{"compound": "CoP2O6 (10-1) surface", "space_group": "C2/c", "method": "r2SCAN+U+rVV10", "surface energy [J/m²]": 0.9}
{"compound": "Mn3FeGe2", "space_group": "Cm", "system": "(001) surface", "method": "r2SCAN", "remark": "perhaps lowered by a distortion", "surface energy [J/m²]": 1.1}
{"compound": "Bi3OTe3 (21-31) surface", "space_group": "P6_3/m", "method": "r2SCAN+rVV10", "surface energy [J/m²]": 0.4}
{"compound": "BaAg2 (11-22) surface", "space_group": "P6/mmm", "method": "r2SCAN", "surface energy [J/m²]": 0.6}